| Formula | Case | Theory | Remark | Core-level Hf 4f7/2 binding-energy shift (relative to Hf bonded to O and 11 C in gaseous Hf(MeCp)2Me(OMe)) [eV] | Initial-state part of the Hf 4f7/2 shift (relative to Hf bonded to O and 11 C in gaseous Hf(MeCp)2Me(OMe)) [eV] | Final-state (screening) part of the Hf 4f7/2 shift (relative to Hf bonded to O and 11 C in gaseous Hf(MeCp)2Me(OMe)) [eV] |
|---|---|---|---|---|---|---|
| (1̄11)-oriented monoclinic HfO₂ after surface hydroxylation (2.3 × 10¹⁴ terminal and 2.3 × 10¹⁴ bridging OH groups/cm²) | Hf atom (in C12H15HfO; bonded to O and 10 C, and to O of the surface) of the adsorbed product of the step O-Hf(MeCp)2(OMe)* + H2O → O-Hf(MeCp)2(OH)* + MeOH (earlier: Hf(MeCp)2Me(OMe) binds at O-H and loses Me as CH4), adsorption density 0.76 nm⁻² | r2SCAN ΔSCF on r2SCAN+rVV10 geometries | not checked against measurements; the product may have lower forms; less sure for a transition metal in a compound | 0.47 | 1.35 | -0.88 |